HSE06 on r2SCAN geometries run on glassy In2O3, O atom (bonded to 4 In; 3.67 Å from the defect) at an O vacancy (charge 0; the missing O was bonded to 3 In; nearest metals In at 1.7 Å, In at 2.0 Å, In at 2.6 Å, In at 3.8 Å and In at 3.8 Å) (remark: such values missed their lab check; a learned potential made the glass; it may ionize in a larger cell) finished: ¹⁷O quadrupolar coupling constant C_Q = -3.07 MHz